DFT results

| formula | symmetry | system | theory | calculated band gap [eV] |
|---|---|---|---|---|
| CoCr2Se4 (cobalt chromium selenide) | C2/m | - | HISS | 0.00 |
| LuBiO4 (lutetium bismuth oxide) | P2/c | (001) facet, film 5.4 angstroms in thickness | HISS | 3.51 |
| W-Co compound WCo3 | - | (100) film, ~8 Å slab cut parallel to {0001} of the hexagonal parent structure, with Ir occupying the outermost Co sites | hybrid DFT (HSE06) | 0.00 |
| Br4Cl2Rb2Te | I4/m | - | hybrid DFT (HSE06) | 2.80 |
| Sc-Zr-Ni compound Sc2Zr3Ni2 | C2/m | (110) facet, film 9.3 angstroms in thickness | DFT (r2SCAN) | 0.00 |
| Ba-Pt-Zn compound BaPtZn | P-6m2 | (11-20) facet, film 17.5 angstroms in thickness | hybrid DFT (HSE06) | 0.00 |
| La2S3Se | Pc | - | r2SCANh | 0.96 |
| Pd-Ag compound Pd2Ag7 | P-31m | (10-10) facet, film 17.0 angstroms in thickness | hybrid DFT (HSE06) | 0.00 |
| Ti-Nb-Pd compound Ti2NbPd | P4/mmm | (110) facet, film 4.5 angstroms in thickness | hybrid DFT (HSE06) | 0.00 |
| CSi2(110) slab | I4_1/amd | film 8.0 angstroms in thickness | HSE03 | 0.00 |
| CaCu2GaGe (calcium copper gallium germanide) | Imm2 | (100) facet, film 12.0 angstroms in thickness | hybrid DFT (HSE06) | 0.00 |
| Ga6S2SeTe3 | Cm | - | HSE06+D3(BJ) | 1.80 |